Simulation summary

1. aqueous H₂O₂ etch step on an oxidized Zr nitride surface (cluster Zr(OH)₃-NHZr(OH)₃, Zr-N bond broken, O-O bond kept), 3 further explicit waters, etchant at 1 mol/L, a path on which the metal first binds the new group: LC-ωPBE-D3(BJ)/SMD//B3LYP-D4 (remark: this method missed its lab check; includes the metal's uptake of water; the metal may hold too few waters; forms with a further bridge, which can be much lower, were left out) Gibbs energy of the first transition state relative to the separated reactants (Zr-O forms, 25 °C) -122.5 kJ/mol, Gibbs energy of the second transition state relative to the separated reactants (H transfer, 25 °C) -126.1 kJ/mol
2. shorted metal-ferroelectric-metal structure of Pca2_1 Hf₀.₅Zr₀.₅O₂(001) with Mo(110) as top and bottom electrodes, 8 cation planes thick, ordered alloy, bcc Mo strained to fit the film, abrupt single-domain model, polarization counted from cubic fluorite, with Ti in place of all the outermost cations at its top interface, polarized toward the top interface: PBEsol on r2SCAN+rVV10 geometries (remark: the same calculation in HSE06 missed its lab check) electron barrier (interface that the polarization points toward) 1.89 eV
3. slab model of the monoclinic Hf₀.₅Zr₀.₅O₂ (111) surface (P21/c, free-standing, 6 cation layers), Hf and Zr in alternate planes, bare, doped with 1 Ge for Hf per 49 Å² cell, dopants in the second cation layer: LDA on r2SCAN+rVV10 geometries (remark: not checked against measurements) solution energy (taking up rutile GeO2 and giving off monoclinic HfO2) 0.709 eV per Ge, change on doping in the vacuum-level step (face near the dopants minus far face) 0.12 eV
4. bare In₀.₅Ga₀.₅As(110) surface, surface As atom (bonded to 2 Ga and In, and to O of the adsorbate; 0.6 Å below the adsorbate-free surface's top heavy atom) beside intact adsorbed O3, coverage 0.69 per nm²: PBEsol ΔSCF on r2SCAN+rVV10 geometries (remark: its lab check passed, but had no case like this; the alloy is an ordered stand-in; its calibration, in a metal, may not carry over; at best metastable, as a reacted form is lower) core-level As 3d5/2 binding energy (from the vacuum level of the adsorbate-free surface, calibrated to one measured line) 46.60 eV
5. H abstraction from CH₃CH₂OH* by Me-amd* yielding CH₃CH₂O* and HMe-amd* on the (0001) surface of cobalt, HMe-amd: N,N'-dimethylacetamidine, Me-amd: N,N'-dimethylacetamidinate: harmonic transition-state theory on rev-vdW-DF2 (remark: this method missed its lab check on barriers) log10 of the forward rate constant in s⁻¹ (200 °C, per site at unit coverages) 11.5, log10 of the forward rate constant in s⁻¹ (300 °C, per site at unit coverages) 11.5, log10 of the forward rate constant in s⁻¹ (400 °C, per site at unit coverages) 11.5, log10 of the backward rate constant in s⁻¹ (300 °C, per site at unit coverages) 9.6
6. SiO₂(101) (α-cristobalite, 4.9 single silanols/nm²), band of the Zn-O stretch of OH bonded to Zn (mixed with the Zn-O stretch of O bonded to Si and Zn; one mode per cell) at the reacting site before the step Zn-O-H* + HfCl4 → Zn-O-HfCl3* + HCl (earlier: ZnMe2 binds at O-H and loses Me as CH4, then H2O replaces the grafted group's Me with OH, releasing CH4), 1.6 nm² cell: PBEsol mean length of the stretching bonds 1.808 Å
7. InAs(110) clean surface, reaction Si2H6(g) → SiH3* + SiH3* (dissociative adsorption; SiH3 goes to the In atom and SiH3 to the As atom) at two bonded surface atoms (bare In and bare As), 1.57 nm² cell: transition-state theory on HSE06-D3(BJ)//r2SCAN+rVV10 (remark: r2SCAN+rVV10 missed its lab check on barriers) log10 of the rate of crossing the barrier in s⁻¹ (from the gas at 1 Torr, per free site, 400 °C) -3.1, log10 of the rate of crossing the barrier in s⁻¹ (from the gas at 1 Torr, per free site, 550 °C) -2.2, log10 of the rate of crossing the barrier in s⁻¹ (from the gas at 1 Torr, per free site, 700 °C) -1.5, log10 of the rate constant of crossing the barrier in s⁻¹ (from the adsorbed state, 400 °C) 2.0, log10 of the rate constant of crossing the barrier in s⁻¹ (from the adsorbed state, 550 °C) 3.8, log10 of the rate constant of crossing the barrier in s⁻¹ (from the adsorbed state, 700 °C) 5.1
8. elemental silicon, Ge–Se defect pair (Ge_Si–Se_Si), charge +1, spin 1/2, about C3v symmetry, nucleus: Si with 4 Si at 2.35 to 2.36 Å, 3.67 Å from the atom with the most spin, mean of 3 alike: HSE06 (remark: probably depends on the cell's size; the isotropic part lacks core polarization) isotropic ²⁹Si hyperfine coupling a -10.5 MHz, axial ²⁹Si hyperfine coupling b (A∥ = a + 2b) -0.62 MHz
9. a single W adatom on Pt(111) with a quarter monolayer of S: transition-state theory on r2SCAN+rVV10 (remark: not checked against measurements; it has partly or wholly broken a bond of the surface; the program warned about an electronic state; the added element's arrangement is assumed; the prefactor is assumed, and may be tenfold off) rate per path of hopping in the easiest direction (25 °C) 0.0038 s⁻¹, rate per path of hopping in the easiest direction (100 °C) 5.4 s⁻¹, rate per path of hopping in the easiest direction (250 °C) 23000 s⁻¹, rate per path of hopping in the easiest direction (400 °C) 2.6e+06 s⁻¹
10. gaseous CrO2HEt, name: ethylhydridodioxochromium: binary-encounter-Bethe (BEB) theory on G0W0 levels//ωB97X-D3(BJ) (remark: not checked against measurements) peak total electron-impact ionization cross section 12.7 Å², electron energy at the peak of the ionization cross section 87 eV
11. the reaction Al(CH3)ClF* → Al(CH3)Cl* + F* on Al-terminated D023-ZrAl3(110): RPBE//rev-vdW-DF2 (remark: this method puts whole depositions too far uphill) reaction energy (each species adsorbed separately) 0.23 eV
12. gaseous NiF3, name: nickel trifluoride: G0W0@ωB97X-D3(BJ)//ωB97X-D3(BJ) (remark: not checked against measurements) binding energy of occupied level 7 (counted from the highest, with levels of like energy grouped) 15.9 eV, binding energy of occupied level 8 (counted from the highest, with levels of like energy grouped) 16.3 eV, binding energy of occupied level 9 (counted from the highest, with levels of like energy grouped) 16.4 eV, binding energy of occupied level 10 (counted from the highest, with levels of like energy grouped) 16.6 eV, binding energy of occupied level 11 (counted from the highest, with levels of like energy grouped) 17.2 eV, binding energy of occupied level 12 (counted from the highest, with levels of like energy grouped) 18.6 eV
13. β-carborundum, Cr at the Si position, neutral, 2 unpaired electrons: HSE06 (partly with r2SCAN force constants) + T-matrix (remark: not checked against measurements; leaves out scattering by the defect's spin or reorientation; from a small supercell, whose images affect the defect strongly) lowest resonant phonon-scattering frequency (sharp or broad, from the scattering phase shifts) 7.0 THz
14. gaseous OCH2CF3, name: 2,2,2-trifluoroethoxyl radical: binary-encounter-Bethe (BEB) theory on G0W0 levels//ωB97X-D3(BJ) (remark: not checked against measurements) total electron-impact ionization cross section at 12 eV 0.00423 Å², total electron-impact ionization cross section at 15 eV 0.180 Å², total electron-impact ionization cross section at 20 eV 1.23 Å², total electron-impact ionization cross section at 30 eV 3.89 Å², total electron-impact ionization cross section at 50 eV 6.92 Å², total electron-impact ionization cross section at 70 eV 8.18 Å²
15. H-terminated Ge(001)-(2×1), reaction AsH3(g) + H* → AsH2* + H2(g) (exchange with a surface group; the two bonds swap partners) at a surface Ge atom, 2.56 nm² cell: RPBE//r2SCAN+rVV10 (remark: not checked against measurements) adsorption energy before reaction (negative if bound) 0.20 eV, reaction energy (from the separated reactants to the separated products) -0.30 eV, reaction energy (from the separated reactants to the adsorbed products, before desorption) -0.30 eV, desorption energy of the gaseous product -0.01 eV
16. interstitial O atom near the interface of a HfO₂ layer on Ge(001), 7.2 Å into the Ge from interface 2, the lower (001) face of Ge against HfO2, bonded to 2 Ge at charge 0: TASK (remark: one site in one model; shallow levels aren't counted) stable charge across the gap of Ge 0.00 e